Simulation summary

## Hf₅MoRu₄ (P4/mmm)
DFT (r2SCAN) results
mean Bader atomic volume of hafnium: 13.2 Å^3
mean Bader atomic volume of molybdenum: 20.9 Å^3
mean Bader atomic volume of ruthenium: 21.1 Å^3

## MgZr₅Rh₆ (Immm)
DFT (r2SCAN) results
mean Bader atomic volume of magnesium: 5.7 Å^3
mean Bader atomic volume of zirconium: 13.3 Å^3
mean Bader atomic volume of rhodium: 22.6 Å^3

## CdZrI6 (P-31m)
r2SCAN+rVV10 results
mean Bader atomic volume of cadmium: 18.2 Å^3
mean Bader atomic volume of zirconium: 14.2 Å^3
mean Bader atomic volume of iodine: 46.9 Å^3

## C₁₆H₁₄FeN₅O₃S (P1̄)
r2SCAN+rVV10 results
mean Bader atomic volume of iron: 11.5 Å^3
mean Bader atomic volume of carbon: 10.4 Å^3
mean Bader atomic volume of oxygen: 17.7 Å^3
mean Bader atomic volume of nitrogen: 14.0 Å^3
mean Bader atomic volume of hydrogen: 5.9 Å^3
mean Bader atomic volume of sulfur: 28.8 Å^3